According to r²SCAN+rVV10, Mn2ZrTe4 in C2/m has a magnetic moment of 0.0 μB per atom.
At the r²SCAN level, Pd4Pt3Au in C2/m shows a magnetic moment of 0.3 μB per atom.
According to r²SCAN, AsCoZr2 in P21/m, monoclinic has a magnetic moment of 0.0 μB per atom.
At the r²SCAN+rVV10 level, Cl4CsCuK in P21/m, monoclinic shows a magnetic moment of 0.0 μB per atom.
At the r²SCAN+U level, MgV3O6 in P1 shows a magnetic moment of 0.5 μB per atom.
At the r²SCAN level, Hf2CrIr in Fm-3m shows a magnetic moment of 0.2 μB per atom.
According to r²SCAN+U+rVV10, TlSrMn2Br8 in P-3 has a magnetic moment of 0.8 μB per atom.
According to r²SCAN+rVV10, Br5KPa in C2/c, monoclinic has a magnetic moment of 0.0 μB per atom.
According to r²SCAN+rVV10, Ca5MnSe6 in C2/m has a magnetic moment of 0.0 μB per atom.
According to r²SCAN, Sr2AsN2 in C2/m has a magnetic moment of 0.0 μB per atom.
According to r²SCAN+U+rVV10, CaCl6MnPb in P-31c, trigonal has a magnetic moment of 0.0 μB per atom.
According to r²SCAN, SbTaTi in I4/mmm, tetragonal has a magnetic moment of 0.0 μB per atom.